When a Ge-centred dangling bond with Si₂Ge back-bonds near the SiO₂/Si₀.₅Ge₀.₅(001) interface with Si₀.₅Ge₀.₅ at its own relaxed lattice constant (located in Si₀.₅Ge₀.₅, interface 2 at a distance of 0.6 Å) is calculated with DFT (r2SCAN) (remark: one site in one model; one charge is only metastable; the same calculation in HSE06 failed its lab check on Si and SiC), the transition level above valence band of Si0.5Ge0.5 (+1/0) is -0.52 eV.